Calculated properties

crystal & case & method & remark & electric quadrupole coupling constant C_Q of the ²H nucleus [MHz] & η$_{Q}$ \\
\hline
glassy InGaZnO$_{4}$ & H atom (neighbours Zn at 1.57 Å (which has 2 O), Zn at 1.82 Å (4 O); nearest O at 2.77 and 2.91 Å) at an O vacancy holding one H (charge +1; as H on metal; the missing O was bonded to 1 Ga and 2 Zn; nearest metals Zn at 1.8 Å, Zn at 2.6 Å, Ga at 3.5 Å, Zn at 3.6 Å and Zn at 3.6 Å) & LAK on r2SCAN geometries & such values missed their lab check, which had only other elements; a learned potential made the glass; includes a lasting rearrangement of the glass & 0.072 & 0.35 \\